Relaxed structures from a DFT study of Ti on Si's site at the C core of the 30° Shockley partial in SiC (F-43m)

They can include metastable forms and reference structures, such as a clean host or a free molecule. Learned potentials proposed many of the starting structures, and made any amorphous part.

The defect in the dipole's cell (C288Si287Ti), relaxed in r2SCAN:
576
Lattice="16.4965 -15.1155 0.7512 15.6266 15.1155 -0.6638 0 0 12.3218" pbc="T T T"
C 9.607 7.241 -0.28
Si 20.34 5.345 -0.166
C 20.321 7.224 -0.171
Si 11.405 7.859 -0.193
Si 22.091 7.856 -0.225
C 11.425 9.752 -0.17
C 16.852 2.196 -0.057
Si 18.616 2.83 -0.081
C 13.222 4.712 -0.147
C 18.571 4.713 -0.125
Si 15.003 5.338 -0.125
C 14.987 7.224 -0.134
Si 16.767 7.85 -0.128
C 16.772 9.737 -0.103
Si 13.221 10.372 -0.108
Si 18.549 10.361 -0.12
C 18.572 12.248 -0.067
Si 11.684 0.298 0.037
C 13.27 12.263 -0.037
Si 15.069 12.898 -0.017
C 13.502 -2.839 0.17
Si 9.991 -2.268 0.238
Si 20.633 -2.186 0.177
C 22.519 -5.326 0.314
C 24.322 -2.757 0.331
Si 8.253 -4.823 0.372
Si 24.315 -4.676 0.384
C 8.275 -3.002 0.371
C 6.463 -5.395 0.458
Si 4.709 -2.233 0.556
Si 26.15 -2.172 0.652
C 4.728 -0.33 0.656
Si 3.041 0.323 0.743
C 31.684 -0.322 0.845
Si 29.93 0.317 0.897
C 3.233 2.214 0.911
C 26.305 -0.285 0.955
Si 5.052 2.828 0.967
Si 26.524 2.893 1.138
C 5.096 4.721 1.052
C 8.74 2.294 1.242
C 26.545 4.763 1.171
Si 6.899 5.336 1.175
Si 8.707 7.88 1.235
C 7.294 -0.559 1.267
C 24.752 2.347 1.257
C 10.528 4.722 1.318
Si 22.994 5.385 1.288
C 22.983 7.252 1.298
Si 10.553 2.832 1.358
Si 21.271 2.845 1.401
C 15.901 4.709 1.424
C 21.235 4.727 1.365
Si 12.315 5.342 1.375
Si 17.675 5.337 1.415
C 12.306 7.231 1.361
C 17.656 7.221 1.407
Si 19.43 7.846 1.381
Si 14.094 7.854 1.403
C 14.107 9.743 1.432
C 19.427 9.725 1.402
Si 15.893 10.369 1.448
C 23.088 -0.308 1.49
Si 19.6 0.32 1.55
C 14.177 2.192 1.467
C 19.515 2.205 1.464
Si 15.949 2.824 1.47
C 15.935 12.26 1.511
Si 17.721 12.894 1.499
C 12.525 -0.33 1.623
C 17.845 -0.318 1.582
Ti 8.992 0.31 1.597
Si 14.28 0.307 1.583
Si 24.728 0.528 1.592
C 14.402 -12.903 1.693
Si 16.185 -12.272 1.672
C 16.231 -10.382 1.731
Si 18.017 -9.754 1.741
Si 16.22 -4.72 1.739
C 16.173 -2.835 1.689
Si 12.61 -2.216 1.711
Si 17.942 -2.203 1.683
Si 12.691 -9.74 1.781
C 12.692 -7.86 1.8
C 18.032 -7.863 1.764
Si 14.465 -7.233 1.767
Si 19.819 -7.235 1.797
C 14.447 -5.35 1.755
C 19.811 -5.344 1.779
Si 10.89 -4.743 1.823
Si 21.597 -4.708 1.826
C 10.858 -2.863 1.792
C 21.556 -2.82 1.762
Si 23.334 -2.157 1.783
C 23.413 -7.873 1.912
Si 9.136 -7.253 1.9
C 9.125 -5.386 1.915
Si 7.358 -2.332 1.861
C 25.22 -5.325 1.961
Si 5.572 -4.774 2.015
C 5.584 -2.906 2.049
Si 27.027 -4.724 2.11
Si 5.77 0.276 2.126
C 27.067 -2.832 2.187
Si 28.885 -2.216 2.263
C 2.189 -0.325 2.279
Si 0.442 0.315 2.328
C 29.031 -0.322 2.416
Si 27.298 0.323 2.504
C 5.976 2.159 2.499
C 27.379 2.224 2.647
Si 25.661 5.382 2.734
Si 7.798 2.773 2.753
Si 23.89 2.946 2.826
C 7.804 4.688 2.761
C 23.876 4.798 2.817
Si 9.604 5.328 2.833
C 9.607 7.235 2.803
C 22.163 2.224 2.941
C 13.214 4.703 2.933
Si 20.341 5.347 2.914
C 14.985 7.222 2.947
C 20.322 7.226 2.91
Si 11.403 7.857 2.888
Si 22.093 7.861 2.856
C 11.421 9.753 2.911
Si 22.223 0.333 3.04
C 11.463 2.173 2.951
C 16.854 2.196 3.022
Si 13.256 2.813 2.982
Si 18.617 2.83 2.998
C 18.572 4.714 2.955
Si 14.999 5.333 2.956
Si 16.767 7.849 2.952
C 16.776 9.738 2.978
Si 13.217 10.372 2.974
Si 18.557 10.364 2.96
C 13.261 12.264 3.047
C 18.599 12.257 3.011
C 15.193 -0.323 3.128
C 20.486 -0.309 3.118
Si 11.586 0.282 3.148
Si 16.945 0.311 3.108
Si 15.058 12.897 3.066
C 17.059 -12.904 3.201
Si 18.854 -12.273 3.212
C 18.854 -2.831 3.248
Si 15.272 -2.208 3.218
Si 13.53 -12.267 3.253
C 13.568 -10.378 3.305
C 18.905 -10.382 3.282
Si 15.347 -9.75 3.281
Si 20.7 -9.759 3.335
C 15.355 -7.862 3.303
Si 17.136 -7.234 3.301
C 11.788 -5.366 3.348
C 17.121 -5.347 3.288
Si 13.553 -4.727 3.298
Si 18.901 -4.718 3.303
C 13.512 -2.844 3.25
Si 9.958 -2.253 3.348
Si 20.629 -2.192 3.263
C 9.843 -0.417 3.33
C 10.032 -7.87 3.414
C 20.72 -7.862 3.352
Si 11.804 -7.241 3.353
Si 22.514 -7.232 3.427
C 22.521 -5.324 3.395
C 24.331 -2.747 3.408
C 6.454 -5.382 3.54
Si 8.218 -4.749 3.463
Si 24.318 -4.673 3.464
C 8.183 -2.837 3.468
Si 4.766 -2.25 3.631
Si 26.18 -2.184 3.73
C 4.942 -0.353 3.722
Si 3.142 0.303 3.811
C 31.656 -0.323 3.931
C 26.421 -0.317 4.047
Si 29.907 0.317 3.988
Si 24.775 0.527 3.957
C 3.258 2.199 3.987
Si 5.068 2.813 4.046
C 5.101 4.712 4.127
Si 26.538 2.9 4.223
C 24.781 2.341 4.343
C 26.551 4.768 4.253
Si 6.9 5.33 4.262
Si 8.706 7.877 4.316
C 8.746 2.113 4.393
C 10.513 4.69 4.402
C 21.233 4.728 4.446
Si 22.992 5.388 4.375
C 12.3 7.221 4.441
C 22.982 7.253 4.379
C 14.177 2.192 4.544
C 19.511 2.205 4.544
Si 10.544 2.79 4.459
Si 15.949 2.824 4.548
Si 21.267 2.846 4.484
C 15.901 4.709 4.504
Si 12.307 5.327 4.457
Si 17.676 5.337 4.495
C 17.656 7.221 4.488
Si 14.09 7.848 4.483
Si 19.431 7.846 4.462
C 14.106 9.739 4.51
C 19.428 9.726 4.486
Si 15.893 10.367 4.527
C 23.197 -0.272 4.595
Si 14.289 0.306 4.648
Si 19.589 0.321 4.639
C 15.936 12.258 4.585
Si 17.722 12.894 4.572
C 12.545 -0.335 4.679
C 17.837 -0.318 4.667
C 14.395 -12.903 4.775
Si 16.179 -12.271 4.753
C 16.229 -10.381 4.812
Si 18.015 -9.75 4.822
C 18.031 -7.86 4.845
Si 14.466 -7.233 4.85
C 14.447 -5.349 4.839
Si 16.22 -4.72 4.821
C 16.172 -2.835 4.772
C 21.573 -2.806 4.842
Si 12.614 -2.222 4.783
Si 17.94 -2.203 4.766
Si 8.943 0.241 4.847
Si 12.694 -9.737 4.863
C 12.693 -7.859 4.884
Si 19.82 -7.232 4.878
C 19.814 -5.339 4.86
Si 10.895 -4.756 4.898
Si 21.603 -4.701 4.907
C 10.868 -2.889 4.862
Si 23.363 -2.139 4.871
C 23.413 -7.877 4.994
Si 9.136 -7.257 4.963
C 9.128 -5.393 4.964
C 25.218 -5.327 5.042
Si 5.573 -4.773 5.106
Si 7.339 -2.304 5.113
Si 27.024 -4.726 5.196
C 5.577 -2.904 5.157
C 27.061 -2.833 5.281
C 2.201 -0.324 5.324
Si 28.878 -2.21 5.352
Si 0.449 0.315 5.385
Si 5.724 0.289 5.371
C 29.007 -0.316 5.52
Si 27.251 0.335 5.605
C 5.954 2.178 5.598
C 7.343 -0.494 5.691
C 27.378 2.228 5.733
C 7.805 4.673 5.837
Si 25.657 5.384 5.815
Si 7.794 2.756 5.854
Si 23.896 2.905 5.895
C 23.88 4.776 5.892
Si 9.602 5.322 5.914
C 9.606 7.23 5.882
Si 22.092 7.857 5.936
C 11.496 2.182 6.036
C 22.16 2.226 6.016
C 13.22 4.709 6.014
C 18.571 4.713 6.036
Si 15.002 5.336 6.037
Si 20.34 5.345 5.995
C 14.986 7.223 6.027
C 20.321 7.224 5.99
Si 16.766 7.849 6.033
Si 11.403 7.853 5.968
C 11.423 9.748 5.991
Si 18.549 10.361 6.041
Si 22.258 0.344 6.103
C 16.852 2.196 6.103
Si 13.269 2.823 6.063
Si 18.616 2.83 6.079
C 16.772 9.736 6.058
Si 13.22 10.37 6.053
C 18.57 12.246 6.093
C 13.269 12.261 6.124
Si 15.068 12.897 6.145
C 15.18 -0.321 6.213
C 20.503 -0.302 6.181
Si 11.671 0.296 6.208
Si 16.938 0.311 6.192
C 17.062 -12.905 6.276
Si 13.528 -12.268 6.338
Si 18.858 -12.275 6.287
C 13.506 -2.841 6.335
C 18.858 -2.829 6.326
Si 15.268 -2.206 6.3
Si 20.632 -2.185 6.338
C 9.981 -0.369 6.306
C 13.568 -10.379 6.387
C 18.905 -10.383 6.357
Si 15.346 -9.751 6.363
Si 20.701 -9.764 6.411
C 15.356 -7.863 6.384
C 20.72 -7.865 6.431
Si 11.801 -7.239 6.437
Si 17.136 -7.234 6.382
C 11.782 -5.363 6.434
C 17.123 -5.346 6.368
Si 13.55 -4.725 6.38
Si 18.903 -4.716 6.382
Si 9.994 -2.261 6.404
C 10.024 -7.858 6.496
Si 22.513 -7.235 6.506
C 22.518 -5.328 6.476
Si 8.255 -4.82 6.535
Si 24.314 -4.678 6.545
C 8.276 -2.999 6.532
C 24.322 -2.758 6.493
C 6.464 -5.394 6.619
Si 4.707 -2.235 6.715
Si 26.15 -2.173 6.813
C 4.736 -0.337 6.822
Si 3.049 0.319 6.906
C 31.684 -0.323 7.006
C 26.304 -0.286 7.116
Si 29.93 0.316 7.058
C 3.236 2.211 7.073
Si 5.056 2.823 7.13
C 5.096 4.717 7.213
Si 26.524 2.892 7.299
C 26.546 4.763 7.332
Si 6.902 5.323 7.34
C 7.369 -0.504 7.428
C 24.752 2.347 7.418
Si 22.995 5.387 7.449
Si 8.707 7.875 7.396
C 8.782 2.146 7.465
Si 10.563 2.809 7.535
C 10.523 4.702 7.482
C 21.235 4.728 7.526
Si 12.312 5.334 7.537
C 12.303 7.225 7.522
C 22.984 7.254 7.459
Si 19.433 7.849 7.541
C 14.179 2.194 7.629
C 19.515 2.206 7.624
Si 15.95 2.825 7.631
Si 21.271 2.846 7.562
C 15.902 4.71 7.585
Si 17.677 5.339 7.576
C 17.658 7.223 7.568
Si 14.092 7.851 7.564
C 14.106 9.741 7.593
C 19.431 9.73 7.563
Si 15.893 10.369 7.609
C 17.848 -0.317 7.743
C 23.088 -0.308 7.651
Si 9.001 0.269 7.74
Si 14.283 0.308 7.744
Si 19.602 0.321 7.71
C 15.935 12.259 7.672
Si 17.722 12.894 7.661
Si 16.185 -12.273 7.833
Si 17.944 -2.202 7.844
C 12.53 -0.328 7.784
Si 24.728 0.528 7.753
C 14.402 -12.904 7.854
C 16.231 -10.383 7.892
Si 18.016 -9.754 7.902
Si 12.692 -9.741 7.943
C 18.031 -7.863 7.925
Si 14.466 -7.234 7.929
C 14.449 -5.351 7.918
C 19.81 -5.344 7.939
Si 16.222 -4.72 7.901
C 16.176 -2.835 7.851
C 21.556 -2.819 7.922
Si 12.613 -2.213 7.873
Si 23.334 -2.156 7.944
C 12.693 -7.863 7.963
Si 19.818 -7.235 7.958
Si 10.891 -4.74 7.985
Si 21.596 -4.707 7.986
C 10.859 -2.858 7.955
Si 7.361 -2.304 8.011
C 23.413 -7.881 8.072
Si 9.137 -7.25 8.062
C 9.127 -5.382 8.077
C 25.219 -5.328 8.121
Si 5.577 -4.764 8.174
C 5.591 -2.892 8.205
Si 27.026 -4.726 8.271
C 27.067 -2.833 8.348
Si 5.798 0.276 8.276
Si 28.885 -2.216 8.424
C 2.192 -0.325 8.44
Si 0.443 0.315 8.489
C 29.031 -0.323 8.577
Si 27.298 0.323 8.665
C 5.986 2.158 8.66
C 27.379 2.223 8.808
Si 7.813 2.752 8.926
C 7.809 4.672 8.915
Si 25.662 5.383 8.895
Si 23.891 2.947 8.987
C 23.877 4.799 8.978
Si 9.604 5.324 8.993
C 9.607 7.232 8.963
Si 11.403 7.856 9.049
Si 22.095 7.867 9.016
C 11.481 2.185 9.12
C 22.163 2.225 9.102
Si 13.265 2.819 9.147
C 13.218 4.707 9.095
C 18.574 4.716 9.116
Si 15.002 5.336 9.117
Si 20.343 5.349 9.074
C 14.987 7.224 9.108
C 20.324 7.23 9.07
Si 16.769 7.852 9.113
C 16.779 9.741 9.138
C 11.421 9.752 9.072
Si 13.217 10.372 9.135
Si 18.56 10.367 9.121
Si 22.224 0.333 9.201
C 16.856 2.198 9.183
Si 18.619 2.832 9.159
C 13.261 12.263 9.208
C 18.604 12.26 9.172
Si 15.059 12.897 9.226
C 15.198 -0.321 9.287
C 20.487 -0.308 9.279
Si 11.587 0.302 9.294
Si 16.948 0.312 9.269
C 17.059 -12.904 9.362
Si 13.53 -12.268 9.414
Si 18.854 -12.273 9.371
C 18.904 -10.382 9.441
Si 15.347 -9.751 9.443
C 17.121 -5.347 9.449
C 13.515 -2.843 9.411
C 18.855 -2.831 9.409
Si 15.275 -2.207 9.378
Si 20.629 -2.191 9.424
C 9.789 -0.339 9.378
C 13.568 -10.379 9.467
Si 20.699 -9.758 9.493
C 15.356 -7.863 9.465
C 20.719 -7.86 9.51
Si 11.805 -7.241 9.514
Si 17.136 -7.234 9.462
C 11.79 -5.364 9.507
Si 13.555 -4.726 9.458
Si 18.902 -4.717 9.463
Si 9.948 -2.219 9.485
C 10.033 -7.869 9.575
Si 22.513 -7.229 9.582
C 22.52 -5.322 9.553
Si 8.22 -4.737 9.621
Si 24.317 -4.673 9.623
C 8.182 -2.817 9.624
C 24.331 -2.746 9.568
C 6.457 -5.373 9.7
Si 4.771 -2.24 9.791
Si 26.18 -2.184 9.89
C 4.952 -0.345 9.88
Si 3.148 0.306 9.969
C 31.655 -0.323 10.091
Si 29.907 0.317 10.149
Si 24.775 0.527 10.118
C 3.259 2.201 10.146
C 26.421 -0.317 10.208
Si 5.069 2.819 10.201
C 5.101 4.718 10.283
Si 26.538 2.9 10.384
C 26.551 4.768 10.414
Si 6.899 5.342 10.407
C 24.782 2.341 10.504
Si 22.992 5.389 10.536
C 22.982 7.255 10.539
Si 8.706 7.882 10.474
C 8.743 2.139 10.562
Si 10.548 2.8 10.622
Si 21.267 2.847 10.645
C 10.515 4.697 10.565
C 21.233 4.729 10.607
Si 12.309 5.331 10.618
C 12.302 7.224 10.602
C 17.658 7.223 10.649
Si 19.433 7.849 10.623
Si 14.092 7.85 10.644
C 19.43 9.73 10.647
C 14.184 2.195 10.706
C 19.511 2.206 10.705
Si 15.953 2.826 10.71
C 15.904 4.711 10.665
Si 17.678 5.339 10.656
C 14.107 9.741 10.671
Si 15.894 10.369 10.688
C 15.937 12.259 10.746
Si 17.724 12.896 10.732
C 12.546 -0.328 10.823
C 17.838 -0.318 10.828
C 23.197 -0.271 10.756
Si 14.292 0.309 10.802
Si 19.589 0.321 10.801
C 14.395 -12.903 10.936
Si 16.18 -12.271 10.914
C 16.173 -2.835 10.933
Si 12.613 -2.215 10.938
Si 17.941 -2.202 10.927
C 16.229 -10.381 10.973
Si 12.695 -9.737 11.024
Si 18.015 -9.75 10.982
C 12.694 -7.858 11.044
C 18.032 -7.86 11.005
Si 14.467 -7.233 11.01
Si 19.82 -7.232 11.038
C 14.448 -5.349 11
C 19.815 -5.339 11.02
Si 10.892 -4.746 11.048
Si 16.221 -4.72 10.982
C 10.861 -2.869 11.002
C 21.573 -2.806 11.002
Si 23.363 -2.138 11.032
Si 8.932 0.274 10.98
C 23.411 -7.868 11.145
Si 9.136 -7.253 11.122
C 9.127 -5.387 11.121
Si 21.603 -4.7 11.066
C 25.218 -5.323 11.201
Si 5.576 -4.767 11.268
C 5.582 -2.895 11.32
Si 7.344 -2.295 11.275
Si 27.025 -4.724 11.356
C 27.062 -2.832 11.442
Si 28.878 -2.209 11.512
C 2.2 -0.322 11.482
Si 0.449 0.316 11.544
Si 5.721 0.305 11.531
C 29.007 -0.316 11.68
Si 27.251 0.336 11.766
C 5.951 2.194 11.756
C 7.348 -0.476 11.86
C 27.378 2.229 11.894
Si 7.784 2.816 11.998
C 7.793 4.716 11.977
Si 25.657 5.385 11.975
Si 23.896 2.905 12.056
C 23.88 4.777 12.053
Si 9.599 5.338 12.07
C 11.498 2.186 12.195
C 22.16 2.226 12.177
Si 13.272 2.826 12.224
C 20.503 -0.303 12.342
Si 22.258 0.344 12.264
C 17.062 -12.904 12.436
Si 18.858 -12.273 12.446
C 10.014 -0.397 12.365
C 15.176 -0.321 12.372
Si 16.936 0.311 12.352
Si 13.528 -12.268 12.498
C 13.569 -10.379 12.548
C 18.906 -10.382 12.517
Si 15.347 -9.75 12.524
C 15.357 -7.863 12.545
Si 17.137 -7.234 12.543
C 17.123 -5.346 12.529
Si 13.548 -4.723 12.539
Si 18.903 -4.716 12.544
C 18.858 -2.829 12.488
Si 15.266 -2.206 12.459
Si 20.702 -9.762 12.57
C 20.721 -7.864 12.591
Si 11.799 -7.236 12.595
C 11.779 -5.357 12.589
C 10.024 -7.857 12.655
Si 22.514 -7.232 12.664
